PET-OMAD-S (machine-learned potential) predicts that SnPbSi6 (R3m) (on the lattice of SnGeSi6) (remark: without LO-TO splitting) has a highest Γ-point phonon frequency of 500 cm-1.

PET-OMat-S (machine-learned potential) gives L12 Fe3Ga (Pm-3m) (-1.6% uniaxial strain along [001]) (remark: without LO-TO splitting) a highest Γ-point phonon frequency of 279 cm-1.